First-principles data

formula & symmetry & system & theory & remark & result \\
\hline
L12 PtNi3 & Pm-3m & - & HISS & - & density of states N(E) averaged over approximately E$_{F}$ ± 0.4 eV 0.292 states/eV per atom; near-E$_{F}$ spin polarization -23.12 %; largest atomic spin magnetic moment 0.954 μB \\
V2S & P4/nmm & sheet, 3 layers & r2SCAN & - & density of states N(E) averaged over approximately E$_{F}$ ± 0.2 eV 0.685 states/eV per atom \\
half-Heusler TiIrAs & F-43m & (110) surface, 4.2 Å film & HSE06 & - & calculated min. direct gap 0.695 eV \\
ZrNb3C2N2 & P4/mmm & Pb substituting for Zr, 1 in 4 & r2SCAN & - & substitution energy E$_{sub}$ 7.79 eV \\
HfPd$_{2}$Ag & P4/mmm & - & LDA & doubtful: it includes the strain energy of another functional's geometry & heat of formation -0.57 eV atom⁻¹ \\
Hf$_{4}$NO & P2$_{1}$/c & (110) slab, 9.3 Å film & mBEEF & - & calculated E$_{gap}$ 0.00 eV \\
CsRb$_{4}$Br$_{5}$ & I4/mmm & (001) slab, 17.3 Å film & PET-OMAD-S (machine-learned potential) & - & E$_{surf}$ 0.10 J m-2 \\
CdAl$_{4}$AsP$_{3}$S & Pm & - & PBEsol+D3(BJ) & doubtful: it includes the strain energy of another functional's geometry & mixing energy relative to CdAl$_{4}$P$_{4}$S and CdAl$_{4}$As$_{4}$S in the R3m structure 2.165 meV atom⁻¹ \\